DFT results

Crystal  Space group  System  Theory  Result
Ta5C4  I4/m  spin-orbit: if heavy  Eliashberg theory (on r²SCAN's linear response, with PBEsol's spin-orbit correction)  clean-limit coherence length (r2SCAN, with any SOC correction) 167 nm; r2SCAN Fermi-surface spread of the superconducting gap Δk, including any spin-orbit correction 51 %; λep⟨(ħω)²⟩ in r²SCAN, including any correction for spin–orbit coupling 1039 meV²
Ga3 Si1 Te2  R3m  spin-orbit: if heavy  Eliashberg theory (on r²SCAN's linear response, with PBEsol's spin-orbit correction)  clean-limit coherence length (r2SCAN, with any SOC correction) 640 nm; λep⟨(ħω)²⟩ in r²SCAN, including any correction for spin–orbit coupling 232 meV²
Ta8 W1  I4/mmm  spin-orbit: if heavy  Eliashberg theory (on r²SCAN's linear response, with PBEsol's spin-orbit correction)  clean-limit coherence length (r2SCAN, with any SOC correction) 72 nm; r2SCAN Fermi-surface spread of the superconducting gap Δk, including any spin-orbit correction 31 %; λep⟨(ħω)²⟩ in r²SCAN, including any correction for spin–orbit coupling 168 meV²
As6 Mg4 Pt6 Rh1  Im-3m  spin-orbit: if heavy  Eliashberg theory (on r²SCAN's linear response, with PBEsol's spin-orbit correction)  clean-limit coherence length (r2SCAN, with any SOC correction) 76 nm; r2SCAN Fermi-surface spread of the superconducting gap Δk, including any spin-orbit correction 23 %; λep⟨(ħω)²⟩ in r²SCAN, including any correction for spin–orbit coupling 109 meV²
C1 Ca1 N2 Ta2  P6_3/mmc  spin-orbit: if heavy  Eliashberg theory (on r²SCAN's linear response, with PBEsol's spin-orbit correction)  clean-limit coherence length (r2SCAN, with any SOC correction) 110 nm; r2SCAN Fermi-surface spread of the superconducting gap Δk, including any spin-orbit correction 23 %; λep⟨(ħω)²⟩ in r²SCAN, including any correction for spin–orbit coupling 830 meV²
Sr2Rh4IrB4  Fmmm  spin-orbit: if heavy  Eliashberg theory (on r²SCAN's linear response, with PBEsol's spin-orbit correction)  clean-limit coherence length (r2SCAN, with any SOC correction) 78 nm; r2SCAN Fermi-surface spread of the superconducting gap Δk, including any spin-orbit correction 88 %; λep⟨(ħω)²⟩ in r²SCAN, including any correction for spin–orbit coupling 956 meV²
Ca2YTe3  P4/nmm  spin-orbit: if heavy  Eliashberg theory (on r²SCAN's linear response, with PBEsol's spin-orbit correction)  clean-limit coherence length (r2SCAN, with any SOC correction) 175 nm; r2SCAN Fermi-surface spread of the superconducting gap Δk, including any spin-orbit correction 158 %; λep⟨(ħω)²⟩ in r²SCAN, including any correction for spin–orbit coupling 58 meV²
Hf1 Nb1 Te2 Zr1  I4mm  spin-orbit: if heavy  Eliashberg theory (on r²SCAN's linear response, with PBEsol's spin-orbit correction)  clean-limit coherence length (r2SCAN, with any SOC correction) 1439 nm; λep⟨(ħω)²⟩ in r²SCAN, including any correction for spin–orbit coupling 115 meV²
C3 O1 Ta2 Ti2  R-3m  spin-orbit: if heavy  Eliashberg theory (on r²SCAN's linear response, with PBEsol's spin-orbit correction)  clean-limit coherence length (r2SCAN, with any SOC correction) 69 nm; r2SCAN Fermi-surface spread of the superconducting gap Δk, including any spin-orbit correction 39 %; λep⟨(ħω)²⟩ in r²SCAN, including any correction for spin–orbit coupling 1038 meV²
Ge1 Sb1 Te3  R3m  spin-orbit: if heavy  Eliashberg theory (on r²SCAN's linear response, with PBEsol's spin-orbit correction)  clean-limit coherence length (r2SCAN, with any SOC correction) 440 nm; λep⟨(ħω)²⟩ in r²SCAN, including any correction for spin–orbit coupling 53 meV²
Hf5 Ti1 Zr3  P-62m  spin-orbit: if heavy  Eliashberg theory (on r²SCAN's linear response, with PBEsol's spin-orbit correction)  clean-limit coherence length (r2SCAN, with any SOC correction) 576 nm; λ⟨ω²⟩ 113 meV²
Hf1 N1 Nb1  P4/mmm  spin-orbit: if heavy  Eliashberg theory (on r²SCAN's linear response, with PBEsol's spin-orbit correction)  clean-limit coherence length (r2SCAN, with any SOC correction) 101 nm; r2SCAN Fermi-surface spread of the superconducting gap Δk, including any spin-orbit correction 59 %; λep⟨(ħω)²⟩ in r²SCAN, including any correction for spin–orbit coupling 393 meV²
AgTe2  Pa-3  spin-orbit: if heavy  Eliashberg theory (on r²SCAN's linear response, with PBEsol's spin-orbit correction)  clean-limit coherence length (r2SCAN, with any SOC correction) 104 nm; r2SCAN Fermi-surface spread of the superconducting gap Δk, including any spin-orbit correction 22 %; λep⟨(ħω)²⟩ in r²SCAN, including any correction for spin–orbit coupling 62 meV²
In2 Te1  P-3m1  spin-orbit: if heavy  Eliashberg theory (on r²SCAN's linear response, with PBEsol's spin-orbit correction)  clean-limit coherence length (r2SCAN, with any SOC correction) 819 nm; λep⟨(ħω)²⟩ in r²SCAN, including any correction for spin–orbit coupling 41 meV²
BaSn3  P63/mmc  spin-orbit: if heavy  Eliashberg theory (on r²SCAN's linear response, with PBEsol's spin-orbit correction)  clean-limit coherence length (r2SCAN, with any SOC correction) 313 nm; r2SCAN Fermi-surface spread of the superconducting gap Δk, including any spin-orbit correction 52 %; λep⟨(ħω)²⟩ in r²SCAN, including any correction for spin–orbit coupling 54 meV²
In2BiTe  P4/mmm  spin-orbit: if heavy  Eliashberg theory (on r²SCAN's linear response, with PBEsol's spin-orbit correction)  clean-limit coherence length (r2SCAN, with any SOC correction) 190 nm; r2SCAN Fermi-surface spread of the superconducting gap Δk, including any spin-orbit correction 30 %; λep⟨(ħω)²⟩ in r²SCAN, including any correction for spin–orbit coupling 62 meV²
C4 Pa3 Th1  Cmmm  spin-orbit: if heavy  Eliashberg theory (on r²SCAN's linear response, with PBEsol's spin-orbit correction)  clean-limit coherence length (r2SCAN, with any SOC correction) 22 nm; r2SCAN Fermi-surface spread of the superconducting gap Δk, including any spin-orbit correction 73 %; λep⟨(ħω)²⟩ in r²SCAN, including any correction for spin–orbit coupling 693 meV²
As1 Ge1 Te3  P2_1/m  -  Eliashberg theory (on r²SCAN's linear response, with PBEsol's spin-orbit correction)  clean-limit coherence length (r2SCAN, with any SOC correction) 56 nm; λep⟨(ħω)²⟩ in r²SCAN, including any correction for spin–orbit coupling 83 meV²; electron-phonon-coupling-weighted log-average phonon energy 6.6 meV
Nb3 Sn2 Ta3  Pmm2  -  Eliashberg theory (on r²SCAN's linear response, with PBEsol's spin-orbit correction)  clean-limit coherence length (r2SCAN, with any SOC correction) 7 nm; λep⟨(ħω)²⟩ in r²SCAN, including any correction for spin–orbit coupling 323 meV²; electron-phonon-coupling-weighted log-average phonon energy 11.5 meV
As1 Se3 Sn4  Pm-3m  spin-orbit: if heavy  Eliashberg theory (on r²SCAN's linear response, with PBEsol's spin-orbit correction)  clean-limit coherence length (r2SCAN, with any SOC correction) 32 nm; r2SCAN Fermi-surface spread of the superconducting gap Δk, including any spin-orbit correction 37 %; λep⟨(ħω)²⟩ in r²SCAN, including any correction for spin–orbit coupling 109 meV²
Hf2 Nb5 Te2  I4/mmm  spin-orbit: if heavy  Eliashberg theory (on r²SCAN's linear response, with PBEsol's spin-orbit correction)  clean-limit coherence length (r2SCAN, with any SOC correction) 116 nm; r2SCAN Fermi-surface spread of the superconducting gap Δk, including any spin-orbit correction 75 %; λep⟨(ħω)²⟩ in r²SCAN, including any correction for spin–orbit coupling 182 meV²
C1 Hf1 N1 Zr1  R3m  spin-orbit: if heavy  Eliashberg theory (on r²SCAN's linear response, with PBEsol's spin-orbit correction)  clean-limit coherence length (r2SCAN, with any SOC correction) 453 nm; r2SCAN Fermi-surface spread of the superconducting gap Δk, including any spin-orbit correction 31 %; λep⟨(ħω)²⟩ in r²SCAN, including any correction for spin–orbit coupling 1045 meV²
Hf1 N4 Ti3  Pm-3m  spin-orbit: if heavy  Eliashberg theory (on r²SCAN's linear response, with PBEsol's spin-orbit correction)  clean-limit coherence length (r2SCAN, with any SOC correction) 37 nm; r2SCAN Fermi-surface spread of the superconducting gap Δk, including any spin-orbit correction 34 %; λep⟨(ħω)²⟩ in r²SCAN, including any correction for spin–orbit coupling 1137 meV²
D8m pentatungsten trisilicide  -  spin-orbit: if heavy  Eliashberg theory (on r²SCAN's linear response, with PBEsol's spin-orbit correction)  clean-limit coherence length (r2SCAN, with any SOC correction) 116 nm; r2SCAN Fermi-surface spread of the superconducting gap Δk, including any spin-orbit correction 29 %; λep⟨(ħω)²⟩ in r²SCAN, including any correction for spin–orbit coupling 259 meV²
indium monotelluride  Fm-3m  spin-orbit: if heavy  Eliashberg theory (on r²SCAN's linear response, with PBEsol's spin-orbit correction)  clean-limit coherence length (r2SCAN, with any SOC correction) 218 nm; r2SCAN Fermi-surface spread of the superconducting gap Δk, including any spin-orbit correction 26 %; λep⟨(ħω)²⟩ in r²SCAN, including any correction for spin–orbit coupling 72 meV²
Nb3 W1  Pmma  -  Eliashberg theory (on r²SCAN's linear response, with PBEsol's spin-orbit correction)  clean-limit coherence length (r2SCAN, with any SOC correction) 64 nm; λep⟨(ħω)²⟩ in r²SCAN, including any correction for spin–orbit coupling 277 meV²; Allen-Dynes logarithmic average frequency ωln (r2SCAN, any SOC correction included) 14.0 meV
Zr2AsTe2  R-3m  spin-orbit: if heavy  Eliashberg theory (on r²SCAN's linear response, with PBEsol's spin-orbit correction)  clean-limit coherence length (r2SCAN, with any SOC correction) 2853 nm; λep⟨(ħω)²⟩ in r²SCAN, including any correction for spin–orbit coupling 115 meV²
Hf1 N2 Ti1  R-3m  spin-orbit: if heavy  Eliashberg theory (on r²SCAN's linear response, with PBEsol's spin-orbit correction)  clean-limit coherence length (r2SCAN, with any SOC correction) 50 nm; r2SCAN Fermi-surface spread of the superconducting gap Δk, including any spin-orbit correction 46 %; λep⟨(ħω)²⟩ in r²SCAN, including any correction for spin–orbit coupling 1090 meV²
Ge4 Li5 Pt2  P-3m1  spin-orbit: if heavy  Eliashberg theory (on r²SCAN's linear response, with PBEsol's spin-orbit correction)  clean-limit coherence length (r2SCAN, with any SOC correction) 568 nm; λep⟨(ħω)²⟩ in r²SCAN, including any correction for spin–orbit coupling 166 meV²
Hf3 Li2 N4  R-3m  spin-orbit: if heavy  Eliashberg theory (on r²SCAN's linear response, with PBEsol's spin-orbit correction)  clean-limit coherence length (r2SCAN, with any SOC correction) 23 nm; r2SCAN Fermi-surface spread of the superconducting gap Δk, including any spin-orbit correction 49 %; λep⟨(ħω)²⟩ in r²SCAN, including any correction for spin–orbit coupling 1233 meV²
Ba1 P1 Pt1 Si2  I4mm  spin-orbit: if heavy  Eliashberg theory (on r²SCAN's linear response, with PBEsol's spin-orbit correction)  clean-limit coherence length (r2SCAN, with any SOC correction) 622 nm; λep⟨(ħω)²⟩ in r²SCAN, including any correction for spin–orbit coupling 281 meV²
Ca1 N2 Ta1  R-3m  spin-orbit: if heavy  Eliashberg theory (on r²SCAN's linear response, with PBEsol's spin-orbit correction)  clean-limit coherence length (r2SCAN, with any SOC correction) 21 nm; r2SCAN Fermi-surface spread of the superconducting gap Δk, including any spin-orbit correction 26 %; λep⟨(ħω)²⟩ in r²SCAN, including any correction for spin–orbit coupling 1308 meV²